DFT results

Q: What does r2SCAN+SOC give for aluminum replacing zinc in AgZnGa in I4mm (1 in every 9 substituted) (remark: doubtful)?
A: The energy of substitution is 0.16 eV.

Task: estimate the DFT-HSE06 result for the Ni2Al5(001) surface in C2/c (13.2 Å slab) (remark: doubtful: it includes the strain energy of another functional's geometry).
Answer: surface energy σ 1.74 J/m^2

Q: What does DFT-PBEsol give for the elpasolite Rb2NaNiF6(110) surface (5.9 Å slab)?
A: The magnetic moment is 0.10 Bohr magnetons per atom.

Task: estimate the rev-vdW-DF2 result for LaScZn4 in F-43m.
Answer: electronic density of states near the Fermi level (within about 0.4 eV) 0.753 states/eV per atom

Q: What does DFT-HSE06 give for the SrHN(001) surface in Cmcm (13.6 Å slab)?
A: The surface energy σ is 0.31 J/m^2.

Q: What does optB88-vdW give for the IrRh2In4(10-11) surface in R-3m (7.7 Å slab) (remark: doubtful: it includes the strain energy of another functional's geometry)?
A: The surface energy σ is 1.38 J/m^2.

Q: What does vdW-DF3-opt1 give for indium replacing rhodium in SrRhPF in P4/nmm (1 in every 8 substituted) (remark: doubtful: it includes the strain energy of another functional's geometry)?
A: The energy of substitution is 2.59 eV.

Q: What does DFT-r2SCAN give for the In2VO5(001) surface in Cmcm (10.3 Å slab)?
A: The surface energy σ is 0.65 J/m^2.

Q: What does DFT (LDA) give for sodium replacing indium in alpha-copper indium selenide (1 in every 8 substituted) (remark: doubtful: it includes the strain energy of another functional's geometry)?
A: The energy of substitution is 0.19 eV.

Task: estimate the rVV10 result for sulfur replacing oxygen (3-fold site) in orthorhombic copper metagermanate (1 in every 18 substituted) (remark: not the ground state; doubtful: the moment doesn't fit the electron count, so bands are partly filled on this k-mesh).
Answer: total spin magnetic moment of the cell 5.106 μB and largest local magnetic moment (spin contribution) 0.626 μB

Task: estimate the DFT-PBEsol result for the neutral arsenic vacancy (site 3 of 5) in In2Ga5P2As5 in Imm2 (28-atom supercell, elemental reference states).
Answer: formation energy E_f 2.46 eV

Q: What does DFT (LDA) give for a neutral hydrogen interstitial in GeSi5 in R3 (supercell of 48 atoms, under silicon-rich conditions) (remark: doubtful: it includes the strain energy of another functional's geometry)?
A: The formation energy E_f is 1.20 eV.

Task: estimate the PET-MAD-S 1.6 (machine-learned potential) result for the Ca4PdIn(001) surface in C2/c (11.2 Å slab).
Answer: surface energy σ 0.72 J/m^2

Task: estimate the LAK result for the MgAgInSe3(010) surface in Cm (8.5 Å slab).
Answer: calculated lowest direct bandgap 2.040 eV

Task: estimate the WC result for the Fe2Co3(0001) surface in R-3m (12.1 Å slab).
Answer: electronic density of states near the Fermi level (within about 0.2 eV) 0.836 states/eV per atom, spin polarization ratio near the Fermi energy -64.67 % and largest local magnetic moment (spin contribution) 2.638 μB

Q: What does DFT-HSE06 give for a neutral hydrogen interstitial in Ru3Sn2S2 in R-3m (28-atom supercell, elemental reference states) (remark: doubtful: it includes the strain energy of another functional's geometry)?
A: The formation energy E_f is -0.23 eV.

Task: estimate the AM05 result for barium replacing rubidium (site 2 of 2) in Rb4KH5 in R-3m (1 in every 12 substituted) (remark: doubtful).
Answer: total spin magnetic moment of the cell 0.967 μB

Task: estimate the DFT-r2SCAN result for bromine replacing fluorine (2-fold site) in FeAg3F7 in Cmmm (with 14.3% bromine) (remark: not the ground state).
Answer: ΔV_atom/V_atom 15.15 %

Task: estimate the DFT-PBEsol result for the neutral scandium vacancy (8-fold site) in Sc3HfCo4 in Pmmm (32-atom supercell, elemental reference states).
Answer: formation energy E_f 3.41 eV

Task: estimate the mBEEF result for the ZrV2Ru3(110) surface in P4/mmm (4.2 Å slab).
Answer: electronic density of states near the Fermi level (within about 0.2 eV) 0.898 states/eV per atom

Q: What does PET-OMat-S+D3(BJ) (machine-learned potential) give for ZrMoN2 in P31m?
A: The V/N is 11.5 Å³/atom.

Task: estimate the HISS result for the Tl2ZnF4(001) surface in I4/mmm (20.7 Å slab).
Answer: calculated bandgap energy 5.41 eV

Q: What does DFT-HSE06 give for Y8FeGa2 in C2/m?
A: The calculated bandgap energy is 0.00 eV.

Q: What does DFT-PBEsol give for the (0001) surface of TiIr3 in P63/mmc (8.8 Å film)?
A: The electron work function is 5.07 eV.

Task: estimate the DFT-HSE06 result for the RhPt(110) surface in I41/amd (8.2 Å slab).
Answer: calculated bandgap energy 0.00 eV

Task: estimate the BEEF-vdW result for the CaMnRuSi2(100) surface in I-4m2 (4.0 Å slab) (remark: doubtful: it includes the strain energy of another functional's geometry).
Answer: surface energy σ 1.64 J/m^2

Task: estimate the DFT (LDA) result for LiBa3SrB3N6 in R-3m (remark: doubtful: it includes the strain energy of another functional's geometry).
Answer: ΔE_mix vs. Im-3m LiSr4B3N6 and Im-3m LiBa4B3N6 -1.256 meV atom⁻¹

Task: estimate the r2SCAN+rVV10 result for Ti6Ir7Al16 in Fm-3m.
Answer: electronic density of states near the Fermi level (within about 0.4 eV) 0.523 states/eV per atom

Q: What does DFT-HSE06 give for Mg2AgAuIn2Te6 in P1?
A: The calculated bandgap energy is 0.94 eV.

Task: estimate the DFT-PBEsol result for the LaPtRhGe2(100) surface in P4/nmm (6.4 Å slab).
Answer: electron work function 4.04 eV

Task: estimate the MS2 result for a nanosheet of nickelous chloride in P63mc (number of layers: 3).
Answer: ionisation energy 7.09 eV

Q: What does HSE03 give for the LaCo2Ga5(010) surface in Immm (17.1 Å slab) (remark: doubtful: it includes the strain energy of another functional's geometry)?
A: The surface energy σ is 1.32 J/m^2.